Pca2₁ Hf0.5Zr0.5O2 with 3.12% Ba on cation sites, compensated by vacancies on 1.56% of O sites, (001) epitaxial film, 0% biaxial strain, alloy modeled by one Zr16Hf15BaO63 SQS by r2SCAN+rVV10 → ⟨δ_polar⟩ of the anions from fluorite sites 0.289 angstrom
Pca2₁ ZrO2 with 6.25% Er on cation sites, compensated by vacancies on 1.56% of O sites, (111) epitaxial film, -2% biaxial strain, alloy modeled by one Zr30Er2O63 SQS by r2SCAN+rVV10 → ⟨δ_polar⟩ of the anions from fluorite sites 0.279 angstrom